Simulation summary

Q: What does r2SCAN-D4/SMD//B3LYP-D4 with 12 explicit outer waters give for [Pd(C2H3O2)(H2O)3]⁺(aq) = [Pd(C2H3O2)(OH)(H2O)2](aq) + H⁺(aq) (ligand, in any protonation state: acetate) (remark: the same calculation in ωB97M-V/SMD missed its lab check; the method's mean absolute error on like measurements is 2.6 log units)?
A: The negative base-10 logarithm of the acid dissociation constant at 25 °C is 3.4.

Task: estimate the r2SCAN-D4/SMD//B3LYP-D4 with no outer waters and a literature proton hydration energy result for the aqueous protolytic equilibrium [Co(HSO4)(H2O)5]²⁺ ⇄ [Co(SO4)(H2O)5]⁺ + H⁺ (ligand, in any protonation state: sulfate) (remark: the same calculation in ωB97M-V/SMD missed its lab check; the method's mean absolute error on like measurements is 4.0 log units).
Answer: negative base-10 logarithm of the acid dissociation constant at 25 °C -11.0

Q: What does PBE0-D3(BJ)/SMD//B3LYP-D4 with no outer waters and a literature proton hydration energy give for the solution equilibrium [Pb(C6H5N3)(H2O)4]^2+ + H2O <=> [Pb(C6H4N3)(H2O)5]^+ + H^+ (water as solvent) (ligand, in any protonation state: benzotriazole) (remark: the same calculation in ωB97M-V/SMD missed its lab check; the method's mean absolute error on like measurements is 4.1 log units)?
A: The negative base-10 logarithm of the acid dissociation constant at 25 °C is 7.1.

Q: What does ωB97M-V/SMD//B3LYP-D4 with 12 explicit outer waters give for the aqueous equilibrium [Ce(C5H7O2)(H2O)6]³⁺ + H2O ⇌ [Ce(C5H7O2)(OH)(H2O)6]²⁺ + H⁺ (ligand, in any protonation state: acetylacetonate) (remark: this method missed its lab check; the method's mean absolute error on like measurements is 1.6 log units)?
A: The negative base-10 logarithm of the acid dissociation constant at 25 °C is 2.5 and the standard reaction Gibbs energy at 25 °C is 14.5 kJ mol⁻¹.

Q: What does r2SCAN-D4/SMD//B3LYP-D4 with no outer waters and a literature proton hydration energy give for the ionization equilibrium [Cd(C4H5O6)(H2O)6]⁺ ⇌ H⁺ + [Cd(C4H4O6)(H2O)5] + H2O in aqueous media (ligand, in any protonation state: L-tartrate) (remark: the same calculation in ωB97M-V/SMD missed its lab check; the method's mean absolute error on like measurements is 4.0 log units)?
A: The negative base-10 logarithm of the acid dissociation constant at 25 °C is 0.6.

Task: estimate the LC-ωPBE-D3(BJ)/SMD//B3LYP-D4 with no outer waters and a literature proton hydration energy result for [Pt(C2H4NO2)(H2O)2]⁺(aq) = [Pt(C2H4NO2)(OH)(H2O)](aq) + H⁺(aq) (ligand, in any protonation state: glycinate) (remark: the same calculation in ωB97M-V/SMD missed its lab check; the method's mean absolute error on like measurements is 4.1 log units).
Answer: negative base-10 logarithm of the acid dissociation constant at 25 °C 5.0

Q: What does PBE0-D3(BJ)/SMD//B3LYP-D4 with 12 explicit outer waters give for the aqueous acid–base equilibrium [Ca(C6H4O2)(H2O)6] ⇌ [Ca(C6H4O2)(OH)(H2O)4]⁻ + H⁺ + H2O (ligand, in any protonation state: catecholate) (remark: the same calculation in ωB97M-V/SMD missed its lab check; the method's mean absolute error on like measurements is 2.2 log units)?
A: The negative base-10 logarithm of the acid dissociation constant at 25 °C is 10.4.

Q: What does ωB97M-V/SMD//B3LYP-D4 with 12 explicit outer waters give for the aqueous equilibrium [Ge(C2O4)2(H2O)2] ⇌ [Ge(C2O4)2(OH)(H2O)]⁻ + H⁺ (ligand, in any protonation state: oxalate) (remark: this method missed its lab check; the method's mean absolute error on like measurements is 1.6 log units)?
A: The negative base-10 logarithm of the acid dissociation constant at 25 °C is 2.1 and the standard reaction Gibbs energy at 25 °C is 12.2 kJ mol⁻¹.

Q: What does ωB97M-V/C-PCM//B3LYP-D4 with no outer waters and a literature proton hydration energy give for the aqueous equilibrium [Bi(C6H5N3)(H2O)8]³⁺ ⇌ [Bi(C6H5N3)(OH)(H2O)6]²⁺ + H2O + H⁺ (ligand, in any protonation state: benzotriazole) (remark: the same calculation in ωB97M-V/SMD missed its lab check)?
A: The negative base-10 logarithm of the acid dissociation constant at 25 °C is -4.5.

Q: What does ωB97M-V/C-PCM//B3LYP-D4 with no outer waters and a literature proton hydration energy give for the aqueous equilibrium [Pt(SO4)(H2O)3] ⇌ [Pt(SO4)(OH)(H2O)2]⁻ + H⁺ (ligand, in any protonation state: sulfate) (remark: the same calculation in ωB97M-V/SMD missed its lab check)?
A: The negative base-10 logarithm of the acid dissociation constant at 25 °C is -0.2.

Task: estimate the ωB97M-V/SMD//B3LYP-D4 with 12 explicit outer waters result for the aqueous-phase deprotonation [Au(C2H3N3)(H2O)3]³⁺ → [Au(C2H3N3)(OH)(H2O)2]²⁺ + H⁺ (ligand, in any protonation state: 1,2,4-triazole) (remark: this method missed its lab check; the method's mean absolute error on like measurements is 1.6 log units).
Answer: negative base-10 logarithm of the acid dissociation constant at 25 °C -2.7 and standard reaction Gibbs energy at 25 °C -15.3 kJ mol⁻¹

Task: estimate the PBE0-D3(BJ)/SMD//B3LYP-D4 with 12 explicit outer waters result for the aqueous acid–base equilibrium [Sr(SO4)(H2O)7] ⇌ [Sr(SO4)(OH)(H2O)5]⁻ + H⁺ + H2O (ligand, in any protonation state: sulfate) (remark: the same calculation in ωB97M-V/SMD missed its lab check; the method's mean absolute error on like measurements is 2.2 log units).
Answer: negative base-10 logarithm of the acid dissociation constant at 25 °C 12.2

Task: estimate the LC-ωPBE-D3(BJ)/SMD//B3LYP-D4 with no outer waters and a literature proton hydration energy result for the aqueous equilibrium [Sr(C2O4)(H2O)6] ⇌ [Sr(C2O4)(OH)(H2O)5]⁻ + H⁺ (ligand, in any protonation state: oxalate) (remark: the same calculation in ωB97M-V/SMD missed its lab check; the method's mean absolute error on like measurements is 4.1 log units).
Answer: negative base-10 logarithm of the acid dissociation constant at 25 °C 18.6

Task: estimate the r2SCAN-D4/SMD//B3LYP-D4 with no outer waters and a literature proton hydration energy result for the aqueous-phase deprotonation [Y(NO3)(H2O)7]²⁺ → [Y(NO3)(OH)(H2O)5]⁺ + H⁺ + H2O (ligand, in any protonation state: nitrate) (remark: the same calculation in ωB97M-V/SMD missed its lab check; the method's mean absolute error on like measurements is 4.0 log units).
Answer: negative base-10 logarithm of the acid dissociation constant at 25 °C 6.4

Q: What does r2SCAN-D4/SMD//B3LYP-D4 with no outer waters and a literature proton hydration energy give for the aqueous equilibrium [Mn(C4H5O6)(H2O)4]⁺ ⇌ [Mn(C4H4O6)(H2O)3] + H2O + H⁺ (ligand, in any protonation state: L-tartrate) (remark: the same calculation in ωB97M-V/SMD missed its lab check; the method's mean absolute error on like measurements is 4.0 log units)?
A: The negative base-10 logarithm of the acid dissociation constant at 25 °C is 0.1.

Task: estimate the ωB97M-V/SMD//B3LYP-D4 with 12 explicit outer waters result for the aqueous equilibrium [TiO(H3SiO4)2(H2O)2] + H2O ⇌ [Ti(H3SiO4)2(OH)3(H2O)]⁻ + H⁺ (ligand, in any protonation state: silicate) (remark: this method missed its lab check; the method's mean absolute error on like measurements is 1.6 log units).
Answer: negative base-10 logarithm of the acid dissociation constant at 25 °C 8.2 and standard reaction Gibbs energy at 25 °C 46.8 kJ mol⁻¹

Task: estimate the r2SCAN-D4/SMD//B3LYP-D4 with no outer waters and a literature proton hydration energy result for the aqueous protolytic equilibrium [La(C4H5O6)(H2O)7]²⁺ ⇄ [La(C4H4O6)(H2O)7]⁺ + H⁺ (ligand, in any protonation state: L-tartrate) (remark: the same calculation in ωB97M-V/SMD missed its lab check; the method's mean absolute error on like measurements is 4.0 log units).
Answer: negative base-10 logarithm of the acid dissociation constant at 25 °C -0.9

Q: What does LC-ωPBE-D3(BJ)/SMD//B3LYP-D4 with no outer waters and a literature proton hydration energy give for the aqueous protolytic equilibrium [Co(C3H4N2)2(H2O)4]²⁺ ⇄ [Co(C3H4N2)2(OH)(H2O)3]⁺ + H⁺ (ligand, in any protonation state: pyrazole) (remark: the same calculation in ωB97M-V/SMD missed its lab check; the method's mean absolute error on like measurements is 4.1 log units)?
A: The negative base-10 logarithm of the acid dissociation constant at 25 °C is 11.9.

Q: What does PBE0-D3(BJ)/SMD//B3LYP-D4 with no outer waters and a literature proton hydration energy give for the aqueous equilibrium [Ti(C3H3O4)2(OH)2(H2O)] ⇌ [Ti(C3H2O4)2(OH)(H2O)]⁻ + H2O + H⁺ (ligand, in any protonation state: malonate) (remark: the same calculation in ωB97M-V/SMD missed its lab check; the method's mean absolute error on like measurements is 4.1 log units)?
A: The negative base-10 logarithm of the acid dissociation constant at 25 °C is -3.4.

Task: estimate the r2SCAN-D4/SMD//B3LYP-D4 with no outer waters and a literature proton hydration energy result for the aqueous deprotonation reaction [Sr(C2H7O7P2)(H2O)7]⁺ → [Sr(C2H6O7P2)(H2O)5] + H⁺ + 2 H2O (ligand, in any protonation state: 1-hydroxyethane-1,1-diphosphonate) (remark: the same calculation in ωB97M-V/SMD missed its lab check; the method's mean absolute error on like measurements is 4.0 log units).
Answer: negative base-10 logarithm of the acid dissociation constant at 25 °C -3.5

Q: What does LC-ωPBE-D3(BJ)/SMD//B3LYP-D4 with no outer waters and a literature proton hydration energy give for [Fe(H3SiO4)(H2O)5]⁺(aq) = [Fe(H3SiO4)(OH)(H2O)4](aq) + H⁺(aq) (ligand, in any protonation state: silicate) (remark: the same calculation in ωB97M-V/SMD missed its lab check; the method's mean absolute error on like measurements is 4.1 log units)?
A: The negative base-10 logarithm of the acid dissociation constant at 25 °C is 13.0.

Task: estimate the ωB97M-V/SMD//B3LYP-D4 with 12 explicit outer waters plus a DLPNO-CCSD(T) correction found without them result for the aqueous protolytic equilibrium [Y(C2H4NO2)(H2O)6]²⁺ ⇄ [Y(C2H4NO2)(OH)(H2O)5]⁺ + H⁺ (ligand, in any protonation state: glycinate) (remark: the same calculation in ωB97M-V/SMD missed its lab check; the method's mean absolute error on like measurements is 1.9 log units).
Answer: negative base-10 logarithm of the acid dissociation constant at 25 °C 7.8

Q: What does ωB97M-V/SMD//B3LYP-D4 with 12 explicit outer waters give for the aqueous protolytic equilibrium [Cr(C6H5O2)(H2O)4]²⁺ ⇄ [Cr(C6H4O2)(H2O)4]⁺ + H⁺ (ligand, in any protonation state: catecholate) (remark: this method missed its lab check; the method's mean absolute error on like measurements is 1.6 log units)?
A: The negative base-10 logarithm of the acid dissociation constant at 25 °C is 0.5 and the standard reaction Gibbs energy at 25 °C is 2.8 kJ mol⁻¹.

Task: estimate the r2SCAN-D4/SMD//B3LYP-D4 with 12 explicit outer waters result for the loss of H⁺ from the neutral complex [TaF2(OH)3(H2O)] to give [TaOF2(OH)2(H2O)]⁻ in water (remark: the same calculation in ωB97M-V/SMD missed its lab check; the method's mean absolute error on like measurements is 2.6 log units).
Answer: negative base-10 logarithm of the acid dissociation constant at 25 °C 2.1

Task: estimate the r2SCAN-D4/SMD//B3LYP-D4 with no outer waters and a literature proton hydration energy result for the aqueous equilibrium [As(C3H2O4)(OH)4]⁻ ⇌ [AsO2(C3H2O4)(OH)]²⁻ + H2O + H⁺ (ligand, in any protonation state: malonate) (remark: the same calculation in ωB97M-V/SMD missed its lab check; the method's mean absolute error on like measurements is 4.0 log units).
Answer: negative base-10 logarithm of the acid dissociation constant at 25 °C 7.8

Q: What does PBE0-D3(BJ)/SMD//B3LYP-D4 with no outer waters and a literature proton hydration energy give for the equilibrium [Ag(C2O4)(H2O)2]⁻ ⇌ [Ag(C2O4)(OH)]²⁻ + H2O + H⁺ in aqueous solution (ligand, in any protonation state: oxalate) (remark: the same calculation in ωB97M-V/SMD missed its lab check; the method's mean absolute error on like measurements is 4.1 log units)?
A: The negative base-10 logarithm of the acid dissociation constant at 25 °C is 12.3.

Q: What does r2SCAN-D4/SMD//B3LYP-D4 with no outer waters and a literature proton hydration energy give for the aqueous equilibrium [TiO(C4H6O6)(H2O)4]²⁺ ⇌ [Ti(C4H5O6)(OH)2(H2O)2]⁺ + H2O + H⁺ (ligand, in any protonation state: L-tartrate) (remark: the same calculation in ωB97M-V/SMD missed its lab check; the method's mean absolute error on like measurements is 4.0 log units)?
A: The negative base-10 logarithm of the acid dissociation constant at 25 °C is -8.8.

Q: What does ωB97M-V/SMD//B3LYP-D4 with 12 explicit outer waters plus a DLPNO-CCSD(T) correction found without them give for the aqueous-phase deprotonation [Sc(C3H3O4)(H2O)5]²⁺ → [Sc(C3H2O4)(H2O)4]⁺ + H⁺ + H2O (ligand, in any protonation state: malonate) (remark: the same calculation in ωB97M-V/SMD missed its lab check; the method's mean absolute error on like measurements is 1.9 log units)?
A: The negative base-10 logarithm of the acid dissociation constant at 25 °C is -3.3.

Task: estimate the ωB97M-V/C-PCM//B3LYP-D4 with no outer waters and a literature proton hydration energy result for the aqueous equilibrium [Fe(C2HO4)(H2O)4]⁺ ⇌ [Fe(C2O4)(H2O)4] + H⁺ (ligand, in any protonation state: oxalate) (remark: the same calculation in ωB97M-V/SMD missed its lab check).
Answer: negative base-10 logarithm of the acid dissociation constant at 25 °C 0.6

Q: What does DLPNO-CCSD(T)/CBS//B3LYP-D4 plus ωB97M-V/SMD solvation with no outer waters and a literature proton hydration energy give for the aqueous-phase deprotonation [Bi(C2H3O2)(H2O)6]²⁺ → [Bi(C2H3O2)(OH)(H2O)4]⁺ + H⁺ + H2O (ligand, in any protonation state: acetate) (remark: the same calculation in ωB97M-V/SMD missed its lab check; the method's mean absolute error on like measurements is 4.4 log units)?
A: The negative base-10 logarithm of the acid dissociation constant at 25 °C is 0.1.

Task: estimate the DLPNO-CCSD(T)/CBS//B3LYP-D4 plus ωB97M-V/SMD solvation with no outer waters and a literature proton hydration energy result for the aqueous equilibrium [Au(C2H5NO2)(OH)(H2O)2]²⁺ ⇌ [Au(C2H4NO2)(OH)(H2O)]⁺ + H2O + H⁺ (ligand, in any protonation state: glycinate) (remark: the same calculation in ωB97M-V/SMD missed its lab check; the method's mean absolute error on like measurements is 4.4 log units).
Answer: negative base-10 logarithm of the acid dissociation constant at 25 °C -11.2

Task: estimate the PBE0-D3(BJ)/SMD//B3LYP-D4 with 12 explicit outer waters result for the loss of one H⁺ and 3 H2O from [Hg(C6H5N3)(H2O)5]²⁺ to give [Hg(C6H5N3)(OH)(H2O)]⁺ in aqueous solution (ligand, in any protonation state: benzotriazole) (remark: the same calculation in ωB97M-V/SMD missed its lab check; the method's mean absolute error on like measurements is 2.2 log units).
Answer: negative base-10 logarithm of the acid dissociation constant at 25 °C 1.2